According to PBEsol+DMFT, HfNb [P2_1/m, No. 11] has a largest lasting moment of a d shell in the paramagnet of 0.144 μB, a largest instantaneous moment of a d shell of 1.755 μB and a mass enhancement of the quasiparticles of 1.074.
At the PBEsol+DMFT level, L12 PtNi3 (under biaxial strain of +1% in the (110) plane) shows a largest lasting moment of a d shell in the paramagnet of 0.340 μB, a largest instantaneous moment of a d shell of 1.058 μB and a mass enhancement of the quasiparticles of 2.054.
At the PBEsol+DMFT level, AgNi2Si [I4/mcm, No. 140] shows a largest lasting moment of a d shell in the paramagnet of 0.046 μB, a largest instantaneous moment of a d shell of 0.966 μB and a mass enhancement of the quasiparticles of 1.269.
At the PBEsol+DMFT level, RhPt3 [P4/mmm] shows a largest lasting moment of a d shell in the paramagnet of 0.255 μB, a largest instantaneous moment of a d shell of 1.289 μB and a mass enhancement of the quasiparticles of 1.111.
At the PBEsol+DMFT level, Nb3Ru2Mo [Amm2, No. 38] shows a largest lasting moment of a d shell in the paramagnet of 0.112 μB, a largest instantaneous moment of a d shell of 1.772 μB and a mass enhancement of the quasiparticles of 1.135.
According to PBEsol+DMFT, ScTiAg4 [P4/mmm, No. 123] has a largest lasting moment of a d shell in the paramagnet of 0.591 μB, a largest instantaneous moment of a d shell of 1.770 μB and a mass enhancement of the quasiparticles of 1.624.
According to PBEsol+DMFT, MgTiFe4 [F-43m, No. 216] has a largest lasting moment of a d shell in the paramagnet of 1.193 μB, a largest instantaneous moment of a d shell of 2.103 μB and a mass enhancement of the quasiparticles of 2.786.
According to PBEsol+DMFT, MnFePt4Ni4 [P2/m, No. 10] (remark: not the ground state) has a largest lasting moment of a d shell in the paramagnet of 3.579 μB and a largest instantaneous moment of a d shell of 3.734 μB.
At the PBEsol+DMFT level, Sc4Ti2MgZnN2 [I4/mmm, No. 139] shows a largest lasting moment of a d shell in the paramagnet of 0.215 μB, a largest instantaneous moment of a d shell of 1.633 μB and a mass enhancement of the quasiparticles of 1.161.
At the PBEsol+DMFT level, ScNiPdIn [F-43m, No. 216] shows a largest lasting moment of a d shell in the paramagnet of 0.105 μB, a largest instantaneous moment of a d shell of 0.991 μB and a mass enhancement of the quasiparticles of 1.206.
At the PBEsol+DMFT level, MnTlSn [I4mm, No. 107] shows a largest lasting moment of a d shell in the paramagnet of 3.490 μB and a largest instantaneous moment of a d shell of 3.625 μB.
At the PBEsol+DMFT level, RhAu2Zn3 [P4/mmm, No. 123] shows a largest lasting moment of a d shell in the paramagnet of 0.035 μB, a largest instantaneous moment of a d shell of 1.036 μB and a mass enhancement of the quasiparticles of 1.036.
At the PBEsol+DMFT level, LaNbAl4 [F-43m, No. 216] shows a largest lasting moment of a d shell in the paramagnet of 0.159 μB and a largest instantaneous moment of a d shell of 1.780 μB.
According to PBEsol+DMFT, TiMoRu6 [P4/mmm, No. 123] has a largest lasting moment of a d shell in the paramagnet of 0.169 μB, a largest instantaneous moment of a d shell of 1.762 μB and a mass enhancement of the quasiparticles of 1.204.
At the PBEsol+DMFT level, AgMnInS3 [P1, No. 1] (under biaxial strain of +2% in the (001) plane) shows a largest lasting moment of a d shell in the paramagnet of 4.726 μB and a largest instantaneous moment of a d shell of 4.755 μB.
According to PBEsol+DMFT, PtCo2Al [I-4m2, No. 119] has a largest lasting moment of a d shell in the paramagnet of 0.958 μB, a largest instantaneous moment of a d shell of 1.640 μB and a mass enhancement of the quasiparticles of 2.306.